First-principles data

Nb8Re (space group I4/mmm), at 12 GPa by PBEsol -> D(E) averaged from about 0.2 eV below to about 0.2 eV above EF 1.004 states/eV per atom
TaNbN2 (space group Imm2), -3% biaxial strain in the (001) plane by PBEsol -> cell parameter a 2.801 Å, unit-cell parameter b 2.802 Å, length of lattice vector c 10.38 Å, mass density 12.31 g/cc, avg. NN distance rNN 2.160 Å, shortest center-to-vertex distance in the N coordination polyhedron 2.156 Å
CoPtZrSi2 (space group F222) by PBEsol -> D(E) averaged from about 0.4 eV below to about 0.4 eV above EF 0.584 states/eV per atom
TaRh2 (space group Immm) by vdW-DF-cx (remark: doubtful: it includes the strain energy of another functional's geometry) -> heat of formation -0.41 eV/atom